Computed values

When the (221) surface of Ti2NbAl [Cmcm] is calculated with r2SCAN, the work function is 4.31 eV. When the (10-1) surface plane of Ti5VC6 [C2/m] is calculated with r2SCAN, the work function is 4.29 eV. We ran PBEsol on the (107) surface plane of Re2Al [I4/mmm] and found that its work function is 4.36 eV. When the (21-30) surface of Ti5Si3B [P63/mcm] is calculated with r2SCAN, the work function is 4.50 eV. We ran r2SCAN on the (0001) surface plane of Ti6CO2 [P-31m] and found that its work function is 4.03 eV. When the (10-11) surface of Zr4GaN2 [P63/mmc] is calculated with PBEsol, the work function is 3.64 eV. We ran r2SCAN on the (103) surface plane of Zr4PtGa [I422] and found that its work function is 3.76 eV. When the (21-30) surface plane of Sc2RuAl3 [P63/mmc] is calculated with r2SCAN, the work function is 3.79 eV. When the (01-3) surface plane of LaTi7Ta8C16 [P-1] is calculated with PBEsol, the work function is 3.48 eV. We ran r2SCAN on the (210) surface plane of PdCuZn3 [Pnma] and found that its work function is 4.74 eV. When the (10-12) surface plane of Hf2Rh3Cd [P-3m1] is calculated with r2SCAN, the work function is 4.46 eV. We ran r2SCAN+rVV10 on the (20-21) surface plane of SrPd3In2 [P6/mmm] and found that its work function is 3.91 eV. We ran r2SCAN+rVV10 on the (211) surface of TiMoTc2 [Fm-3m] and found that its work function is 4.06 eV. We ran r2SCAN on the (12-32) surface of MoCr7 [R-3m] and found that its work function is 3.95 eV. We ran r2SCAN+rVV10 on the (010) surface plane of Ba4BiS2 [Cmcm] and found that its work function is 2.26 eV. We ran r2SCAN+rVV10 on the (0001) surface plane of Pt2S3 [R-3m] and found that its work function is 5.58 eV. When the (210) surface plane of In2SbSe [P4/mmm] is calculated with r2SCAN, the work function is 4.42 eV. When the (010) surface of La5N4 [Immm] is calculated with r2SCAN, the work function is 2.04 eV. When the (100) surface of MgNiIn4 [I4/mcm] (no spin) is calculated with r2SCAN, the work function is 3.92 eV. When the (111) surface plane of antiperovskite Mn3InN [Pm-3m] is calculated with r2SCAN, the work function is 4.52 eV. When the (10-12) surface plane of WNiP2 [P63/mmc] (nonmagnetic calculation) is calculated with r2SCAN, the work function is 4.90 eV. When the (02-21) surface of Y2Pt3Cu [R-3m] is calculated with r2SCAN, the work function is 3.39 eV. When the (116) surface plane of Ti4AlGe7 [I-4m2] is calculated with PBEsol, the work function is 4.41 eV. When the (10-12) surface plane of Ti3C2As [P63/mmc] is calculated with PBEsol, the work function is 3.58 eV. When the (010) surface plane of HfNb2C2 [Immm] is calculated with r2SCAN+rVV10, the work function is 3.87 eV. When the (100) surface plane of HfPd5 [C2/m] is calculated with r2SCAN+rVV10, the work function is 4.67 eV. We ran r2SCAN on the (102) surface plane of ThNi2Sn2 [P4/nmm] (nonmagnetic calculation) and found that its work function is 4.00 eV. When the (010) surface plane of Gd2Te5 [Cmcm] is calculated with r2SCAN, the work function is 4.97 eV. We ran r2SCAN on the (0001) surface plane of Sc4AgZn3 [R-3m] and found that its work function is 3.18 eV. We ran r2SCAN on the (116) surface plane of MnPt2 [I41/amd] and found that its work function is 5.04 eV. When the (103) surface plane of Ir2InB2 [I4/mmm] is calculated with r2SCAN, the work function is 4.94 eV. We ran r2SCAN on the (20-25) surface plane of beta1-Mg3In and found that its work function is 3.81 eV.